Computed values

When oxygen on Be(0001) at -4.9% strain is calculated with BEEF-vdW (Quantum ESPRESSO, free layers: 2, k points: 12, layers: 4), the Ead of O at 1/4 ML coverage is -3.53 eV, the E_ads(O) from 1/4 to 1/2 ML is -2.61 eV, the E_ads(O) from 1/2 to 1 ML is 0.546 eV, the work function shift at 1/4 ML coverage is 0.51 eV and the wavenumber of the perpendicular mode of adsorbed O at 1/4 ML is 548 1/cm. When oxygen on a monolayer of W on Mo(110) is calculated with r²SCAN (VASP, four layers), the Ead of O at 1/4 ML coverage is -4.26 eV, the work function shift at 1/4 ML coverage is -0.15 eV and the wavenumber of the perpendicular mode of adsorbed O at 1/4 ML is 518 1/cm. When an oxygen adlayer on a V(110) slab strained by +3% is calculated with PET-MAD (a learned potential), the Ead of O at 1/4 ML coverage is -6.42 eV, the E_ads(O) from 1/4 to 1/2 ML is -5.89 eV, the E_ads(O) from 1/2 to 1 ML is -4.98 eV and the wavenumber of the perpendicular mode of adsorbed O at 1/4 ML is 518 1/cm. We ran PET-MAD (a learned potential) on O/Re(1 ML)/Pt/Au(111) and found that its Ead of O at 1/4 ML coverage is -5.44 eV, its E_ads(O) from 1/4 to 1/2 ML is -5.02 eV, its E_ads(O) from 1/2 to 1 ML is -3.08 eV and its wavenumber of the perpendicular mode of adsorbed O at 1/4 ML is 400 1/cm. We ran PET-MAD (a learned potential) on O adsorbed on monolayer Ru on Re(0001) and found that its Ead of O at 1/4 ML coverage is -3.61 eV, its E_ads(O) from 1/4 to 1/2 ML is -3.37 eV, its E_ads(O) from 1/2 to 1 ML is -2.34 eV and its wavenumber of the perpendicular mode of adsorbed O at 1/4 ML is 491 1/cm. We ran BEEF-vdW (VASP) on O adsorbed on monolayer Hf on Sc(0001) and found that its Ead of O at 1/4 ML coverage is -6.19 eV, its work function shift at 1/4 ML coverage is -0.23 eV and its wavenumber of the perpendicular mode of adsorbed O at 1/4 ML is 385 1/cm. We ran r²SCAN (VASP) on an oxygen adlayer on a Pt(111) slab strained by -2.2% and found that its Ead of O at 1/4 ML coverage is -1.08 eV, its E_ads(O) from 1/4 to 1/2 ML is -0.292 eV, its E_ads(O) from 1/2 to 1 ML is 0.906 eV and its work function shift at 1/4 ML coverage is 0.11 eV. When an oxygen adlayer on an Os(0001) slab strained by +2% is calculated with PET-MAD (a learned potential), the Ead of O at 1/4 ML coverage is -3.68 eV, the E_ads(O) from 1/4 to 1/2 ML is -3.22 eV, the E_ads(O) from 1/2 to 1 ML is -2.62 eV and the wavenumber of the perpendicular mode of adsorbed O at 1/4 ML is 502 1/cm. When an oxygen adlayer on an Al(111) slab strained by -2.5% is calculated with HSE06 (our DFT code), the Ead of O at 1/4 ML coverage is -4.28 eV, the E_ads(O) from 1/4 to 1/2 ML is -4.57 eV, the E_ads(O) from 1/2 to 1 ML is -4.78 eV and the work function shift at 1/4 ML coverage is 0.39 eV. When an oxygen adlayer on a Pb(111) slab strained by +4% is calculated with r²SCAN (VASP, free layers: 2, k points: 12, layers: 4, spin orbit: False), the Ead of O at 1/4 ML coverage is -1.71 eV, the E_ads(O) from 1/4 to 1/2 ML is -1.77 eV, the E_ads(O) from 1/2 to 1 ML is -1.68 eV and the wavenumber of the perpendicular mode of adsorbed O at 1/4 ML is 250 1/cm. We ran the mean of r²SCAN and BEEF-vdW on an oxygen adlayer on a Ni(111) slab strained by +2.7% and found that its Ead of O at 1/4 ML coverage is -2.50 eV, its E_ads(O) from 1/4 to 1/2 ML is -1.65 eV, its E_ads(O) from 1/2 to 1 ML is -0.204 eV and its energy of surface–subsurface layer interchange in the presence of chemisorbed O is 0.00 eV atom⁻¹. When oxygen on a monolayer of Al on Ag on Pt(111) at -0.5% strain is calculated with the mean of r²SCAN and BEEF-vdW, the Ead of O at 1/4 ML coverage is -4.22 eV, the E_ads(O) from 1/4 to 1/2 ML is -4.68 eV and the energy of surface–subsurface layer interchange in the presence of chemisorbed O is 1.5 eV atom⁻¹. When O/Pt/Ir/Pt(111) at +2% strain is calculated with r²SCAN (VASP, free layers: 2, k points: 12, layers: 4, spin orbit: False), the Ead of O at 1/4 ML coverage is -1.16 eV, the E_ads(O) from 1/4 to 1/2 ML is -0.839 eV, the work function shift at 1/4 ML coverage is 0.24 eV and the wavenumber of the perpendicular mode of adsorbed O at 1/4 ML is 411 1/cm. We ran PET-MAD (a learned potential) on oxygen on a monolayer of Co on Zn on Co(0001) at +2% strain and found that its Ead of O at 1/4 ML coverage is -4.68 eV, its E_ads(O) from 1/4 to 1/2 ML is -3.67 eV, its E_ads(O) from 1/2 to 1 ML is -2.49 eV and its wavenumber of the perpendicular mode of adsorbed O at 1/4 ML is 574 1/cm. When the O/Os(1 ML)/Ir/Os(0001) system is calculated with PET-MAD (a learned potential), the Ead of O at 1/4 ML coverage is -3.80 eV, the E_ads(O) from 1/4 to 1/2 ML is -3.14 eV, the E_ads(O) from 1/2 to 1 ML is -2.64 eV and the wavenumber of the perpendicular mode of adsorbed O at 1/4 ML is 502 1/cm. When oxygen on a monolayer of Al on Re on Ru(0001) at -0.5% strain is calculated with PET-MAD (a learned potential), the Ead of O at 1/4 ML coverage is -5.29 eV, the E_ads(O) from 1/4 to 1/2 ML is -5.03 eV, the E_ads(O) from 1/2 to 1 ML is -5.92 eV and the wavenumber of the perpendicular mode of adsorbed O at 1/4 ML is 432 1/cm. When O_ads on Ni(111) covered with one monolayer of Co (strain = +3.6%) is calculated with the mean of r²SCAN and BEEF-vdW, the Ead of O at 1/4 ML coverage is -2.85 eV, the E_ads(O) from 1/4 to 1/2 ML is -1.91 eV, the E_ads(O) from 1/2 to 1 ML is -1.37 eV, the work function shift at 1/4 ML coverage is 0.49 eV, the wavenumber of the perpendicular mode of adsorbed O at 1/4 ML is 452 1/cm and the energy of surface–subsurface layer interchange in the presence of chemisorbed O is 0.049 eV atom⁻¹. When an O-covered Pb monolayer on Pb/Y(0001) under a strain of +5.5% is calculated with PET-MAD (a learned potential), the Ead of O at 1/4 ML coverage is -2.47 eV, the E_ads(O) from 1/4 to 1/2 ML is -2.70 eV, the E_ads(O) from 1/2 to 1 ML is -2.17 eV and the wavenumber of the perpendicular mode of adsorbed O at 1/4 ML is 240 1/cm. When O adsorbed on monolayer Be on Ni(111) is calculated with PET-MAD (a learned potential), the Ead of O at 1/4 ML coverage is -5.62 eV, the E_ads(O) from 1/4 to 1/2 ML is -5.77 eV, the E_ads(O) from 1/2 to 1 ML is -5.20 eV and the wavenumber of the perpendicular mode of adsorbed O at 1/4 ML is 489 1/cm. When an O-covered Pd monolayer on Pd/Pt(111) under a strain of +2.2% is calculated with the mean of r²SCAN and BEEF-vdW, the Ead of O at 1/4 ML coverage is -1.42 eV, the E_ads(O) from 1/4 to 1/2 ML is -0.832 eV, the E_ads(O) from 1/2 to 1 ML is 0.328 eV, the work function shift at 1/4 ML coverage is 0.52 eV, the wavenumber of the perpendicular mode of adsorbed O at 1/4 ML is 405 1/cm and the energy of surface–subsurface layer interchange in the presence of chemisorbed O is 0.00 eV atom⁻¹. When oxygen on Rh(111) at +4% strain is calculated with PET-MAD (a learned potential), the Ead of O at 1/4 ML coverage is -3.26 eV, the E_ads(O) from 1/4 to 1/2 ML is -2.66 eV, the E_ads(O) from 1/2 to 1 ML is -1.87 eV and the wavenumber of the perpendicular mode of adsorbed O at 1/4 ML is 464 1/cm. We ran r²SCAN (VASP, four layers) on the ruthenium (0001) surface with adsorbed O atoms and found that its Ead of O at 1/4 ML coverage is -3.03 eV, its E_ads(O) from 1/4 to 1/2 ML is -2.40 eV, its E_ads(O) from 1/2 to 1 ML is -1.82 eV and its work function shift at 1/4 ML coverage is 0.20 eV. We ran r²SCAN (VASP, free layers: 2, k points: 12, layers: 4) on an oxygen adlayer on a Pd(111) slab strained by -3% and found that its Ead of O at 1/4 ML coverage is -1.33 eV and its work function shift at 1/4 ML coverage is 0.50 eV. We ran r²SCAN (our DFT code, four layers) on an oxygen adlayer on a Co(0001) slab strained by +1% and found that its Ead of O at 1/4 ML coverage is -2.80 eV, its E_ads(O) from 1/4 to 1/2 ML is -2.00 eV, its work function shift at 1/4 ML coverage is 0.51 eV and its wavenumber of the perpendicular mode of adsorbed O at 1/4 ML is 504 1/cm.